With PBE0-D3(BJ)//ωB97X-D3(BJ), we obtain for gaseous PtF5⁺ (triplet, cation of: platinum pentafluoride) a relative electronic energy of the quintet state (triplet = 0) of 0.57 eV.